Calculated properties

1. monoclinic zirconium dioxide (space group P2₁/c), F-on-O substitution (FO), charge 0, spin 1/2, on the O site with 3 Zr at a mean 2.09 Å, about C1 symmetry, nucleus: Zr with 7 O at 2.06 to 2.29 Å, 5.73 Å from the atom with the most spin: hybrid DFT (HSE06) (remark: not checked against measurements) quadrupole coupling eQVzz/h of ⁹¹Zr -24.4 MHz, field-gradient asymmetry η 0.15